tetragonal UAs2 (uranium arsenide) (P4/nmm, No. 129) was studied in r²SCAN, where its E_coh equals 4.66 eV per atom.
Within HSE06, rutile O2Ti (P4_2/mnm, No. 136) is found to have an E_form of -3.19 eV per atom. In the lab, O2Ti (P42/mnm) shows a formation enthalpy of -945 kJ/mol (rutile, 298.15 K).